DD-r²SCAN gives an Au-on-Zr substitution (Au_Zr) in baddeleyite (zirconia) (spin-polarized, total moment 1 μB at charge state 0 and 0 μB at charge state -1) (remark: one charge is never the lowest (negative U); such values missed their lab check) a relaxation energy (charge 0, from the geometry of charge -1) of 1.32 eV, a Huang Rhys factor (charge 0, from the geometry of charge -1) of 33, an effective phonon energy (charge 0, along the 0/-1 configuration coordinate) of 35 meV, a relaxation energy (charge -1, from the geometry of charge 0) of 1.49 eV, a Huang Rhys factor (charge -1, from the geometry of charge 0) of 35 and an effective phonon energy (charge -1, along the 0/-1 configuration coordinate) of 38 meV.
HISS predicts that a Sc-on-Si substitution (Sc_Si) in 3C-silicon carbide (F4̄3m, no. 216) (spin-polarized, total moment 0 μB at charge state +1 and 1 μB at charge state 0) (remark: the spin is unsure; may be a broken-symmetry spin state; such values missed their lab check) has a relaxation energy (charge +1, from the geometry of charge 0) of 0.50 eV, a Huang Rhys factor (charge +1, from the geometry of charge 0) of 8.9, an effective phonon energy (charge +1, along the +1/0 configuration coordinate) of 51 meV, a relaxation energy (charge 0, from the geometry of charge +1) of 0.55 eV, a Huang Rhys factor (charge 0, from the geometry of charge +1) of 9.6 and an effective phonon energy (charge 0, along the +1/0 configuration coordinate) of 52 meV.
HISS predicts that a Ge-on-Si substitution adjacent to a P-on-Si substitution (Ge_Si–P_Si) in beta-silicon nitride (overall spin moment 0 μB when the defect charge is -1, 1 μB when it is -2, metastable arrangement when it is -2) (remark: it has rearranged away from the named sites; one charge is never the lowest (negative U); such values missed their lab check) has a relaxation energy (charge -1, from the geometry of charge -2) of 1.67 eV, a Huang Rhys factor (charge -1, from the geometry of charge -2) of 36, an effective phonon energy (charge -1, along the -1/-2 configuration coordinate) of 42 meV, an effective phonon energy (charge -2, along the -1/-2 configuration coordinate) of 41 meV and an emission width at 0 K (hole capture at charge -2) of 0.68 eV.
r2SCAN gives N in an interstitial position adjacent to O in an interstitial position (Nᵢ–Oᵢ) in silicon (spin-polarized, total moment 1 μB at charge state 0 and 0 μB at charge state -1) (remark: one charge is never the lowest (negative U); such values missed their lab check) a relaxation energy (charge 0, from the geometry of charge -1) of 0.18 eV, a Huang Rhys factor (charge 0, from the geometry of charge -1) of 9.5, an effective phonon energy (charge 0, along the 0/-1 configuration coordinate) of 19 meV, a relaxation energy (charge -1, from the geometry of charge 0) of 0.14 eV, a Huang Rhys factor (charge -1, from the geometry of charge 0) of 7.7 and an effective phonon energy (charge -1, along the 0/-1 configuration coordinate) of 18 meV.
DD-r²SCAN gives a Ge-on-Al substitution adjacent to an O vacancy defect (Ge_Al–Vac_O) in α-alumina (R3̄c, no. 167) (spin-polarized, total moment 1 μB at charge state -2 and 0 μB at charge state -3) (remark: the same atoms are lower as another defect; a lower electronic state was found; such values missed their lab check) a relaxation energy (charge -2, from the geometry of charge -3) of 1.38 eV, a Huang Rhys factor (charge -2, from the geometry of charge -3) of 30, an effective phonon energy (charge -2, along the -2/-3 configuration coordinate) of 37 meV, a relaxation energy (charge -3, from the geometry of charge -2) of 1.46 eV, a Huang Rhys factor (charge -3, from the geometry of charge -2) of 33 and an effective phonon energy (charge -3, along the -2/-3 configuration coordinate) of 36 meV.
r2SCAN predicts that a Ca-on-Al substitution adjacent to H in an interstitial position (Ca_Al–Hᵢ) in aluminum nitride (spin-polarized, total moment 1 μB at charge state -1 and 0 μB at charge state -2) (remark: one charge is never the lowest (negative U); the pair isn't bound at some charges; such values missed their lab check) has a relaxation energy (charge -1, from the geometry of charge -2) of 1.00 eV, a Huang Rhys factor (charge -1, from the geometry of charge -2) of 16, an effective phonon energy (charge -1, along the -1/-2 configuration coordinate) of 54 meV, a relaxation energy (charge -2, from the geometry of charge -1) of 1.28 eV, a Huang Rhys factor (charge -2, from the geometry of charge -1) of 18 and an effective phonon energy (charge -2, along the -1/-2 configuration coordinate) of 65 meV.
DD-r²SCAN predicts that a Mg-on-Ga substitution adjacent to a Ga vacancy defect (Mg_Ga–Vac_Ga) in gallium nitride (spin-polarized, total moment 1 μB at charge state +1 and 0 μB at charge state 0) (remark: such values missed their lab check) has a relaxation energy (charge +1, from the geometry of charge 0) of 0.61 eV, a Huang Rhys factor (charge +1, from the geometry of charge 0) of 15, an effective phonon energy (charge +1, along the +1/0 configuration coordinate) of 35 meV, a relaxation energy (charge 0, from the geometry of charge +1) of 0.70 eV, a Huang Rhys factor (charge 0, from the geometry of charge +1) of 17 and an effective phonon energy (charge 0, along the +1/0 configuration coordinate) of 37 meV.
r2SCAN predicts that Cr on Hf's site in HfZrO4 (Pc) (net spin 3 μB at charge -1 and 4 μB at charge -2) (remark: such values missed their lab check) has a relaxation energy (charge -1, from the geometry of charge -2) of 1.28 eV, a Huang Rhys factor (charge -1, from the geometry of charge -2) of 27, an effective phonon energy (charge -1, along the -1/-2 configuration coordinate) of 42 meV and an effective phonon energy (charge -2, along the -1/-2 configuration coordinate) of 31 meV.
HISS gives an O-on-As substitution adjacent to a Ga vacancy defect (O_As–Vac_Ga) in gallium arsenide (spin-polarized, total moment 2 μB at charge state 0 and 1 μB at charge state -1) (remark: such values missed their lab check) a relaxation energy (charge 0, from the geometry of charge -1) of 0.22 eV, a Huang Rhys factor (charge 0, from the geometry of charge -1) of 24, an effective phonon energy (charge 0, along the 0/-1 configuration coordinate) of 9 meV, a relaxation energy (charge -1, from the geometry of charge 0) of 0.27 eV, a Huang Rhys factor (charge -1, from the geometry of charge 0) of 20 and an effective phonon energy (charge -1, along the 0/-1 configuration coordinate) of 13 meV.
DD-r²SCAN predicts that a Cr-on-Sn substitution (Cr_Sn) in cassiterite (tin dioxide) (spin-polarized, total moment 2 μB at charge state 0 and 3 μB at charge state -1) (remark: such values missed their lab check) has a relaxation energy (charge 0, from the geometry of charge -1) of 0.88 eV, a Huang Rhys factor (charge 0, from the geometry of charge -1) of 13, an effective phonon energy (charge 0, along the 0/-1 configuration coordinate) of 66 meV, a relaxation energy (charge -1, from the geometry of charge 0) of 0.91 eV, a Huang Rhys factor (charge -1, from the geometry of charge 0) of 13 and an effective phonon energy (charge -1, along the 0/-1 configuration coordinate) of 66 meV.
r2SCAN gives Au on a lattice site (Au_C) in cubic diamond (carbon) (spin-polarized, total moment 1 μB at charge state +2 and 2 μB at charge state +1) (remark: the spin is unsure; from an extrapolated curve; such values missed their lab check) a relaxation energy (charge +2, from the geometry of charge +1) of 0.16 eV and a Huang Rhys factor (charge +2, from the geometry of charge +1) of 5.5.
DD-r²SCAN predicts that a Mg-on-Ga substitution adjacent to a Ga vacancy defect (Mg_Ga–Vac_Ga) in β-gallium oxide (Ga sites with 4 O at avg. 1.84 Å and 6 O at avg. 2.00 Å, spin moment 1 μB for charge +1 and 2 μB for charge 0, metastable state at charges +1 and 0) (remark: the same atoms are lower as another defect; may be a broken-symmetry spin state; one charge is never the lowest (negative U); the pair isn't bound at some charges; such values missed their lab check) has a relaxation energy (charge +1, from the geometry of charge 0) of 1.29 eV, a Huang Rhys factor (charge +1, from the geometry of charge 0) of 31, an effective phonon energy (charge +1, along the +1/0 configuration coordinate) of 37 meV, a relaxation energy (charge 0, from the geometry of charge +1) of 1.32 eV, a Huang Rhys factor (charge 0, from the geometry of charge +1) of 29 and an effective phonon energy (charge 0, along the +1/0 configuration coordinate) of 40 meV.
DD-r²SCAN gives Zn on In's site next to a vacancy of In in bixbyite In2O3 (Ia-3) (on the In site with 6 O neighbours at a mean 2.18 Å and the In site with 6 O neighbours at a mean 2.19 Å, net spin 3 μB at charge +1 and 2 μB at charge 0) (remark: the same atoms are lower as another defect; the spin is unsure; such values missed their lab check) a relaxation energy (charge +1, from the geometry of charge 0) of 1.01 eV, a Huang Rhys factor (charge +1, from the geometry of charge 0) of 32, an effective phonon energy (charge +1, along the +1/0 configuration coordinate) of 27 meV, a relaxation energy (charge 0, from the geometry of charge +1) of 1.17 eV, a Huang Rhys factor (charge 0, from the geometry of charge +1) of 34 and an effective phonon energy (charge 0, along the +1/0 configuration coordinate) of 31 meV.
r2SCAN predicts that a C-on-O substitution adjacent to a Si-on-Hf substitution (C_O–Si_Hf) in monoclinic hafnium oxide (O site type: 3 × Hf at mean 2.08 Å, spin polarization 1 μB at q = +3 and 0 μB at q = +2) (remark: it has rearranged away from the named sites; such values missed their lab check) has a relaxation energy (charge +3, from the geometry of charge +2) of 1.38 eV, a Huang Rhys factor (charge +3, from the geometry of charge +2) of 34, an effective phonon energy (charge +3, along the +3/+2 configuration coordinate) of 36 meV, a relaxation energy (charge +2, from the geometry of charge +3) of 1.30 eV, a Huang Rhys factor (charge +2, from the geometry of charge +3) of 31 and an effective phonon energy (charge +2, along the +3/+2 configuration coordinate) of 37 meV.
DD-r²SCAN gives a Sn-on-Zn substitution (Sn_Zn) in zinc selenide (spin-polarized, total moment 0 μB at charge state +2 and 1 μB at charge state +1) (remark: such values missed their lab check) a relaxation energy (charge +2, from the geometry of charge +1) of 0.53 eV, a Huang Rhys factor (charge +2, from the geometry of charge +1) of 24, an effective phonon energy (charge +2, along the +2/+1 configuration coordinate) of 22 meV, a relaxation energy (charge +1, from the geometry of charge +2) of 0.57 eV, a Huang Rhys factor (charge +1, from the geometry of charge +2) of 27 and an effective phonon energy (charge +1, along the +2/+1 configuration coordinate) of 21 meV.
r²SCAN+rVV10 with HSE06 band edges gives Ga on Ge's site in Ge4Se3S (P-1) (an ordered alloy, on the 2i site with 1 S + 2 Se neighbours at a mean 2.53 Å) (remark: a charge may not be stable; unreliable, as a larger cell changes the relaxation energy greatly; this method missed its lab check on levels) a relaxation energy (electron capture at charge 0) of 0.24 eV and a mean phonon energy (electron capture at charge 0) of 23 meV.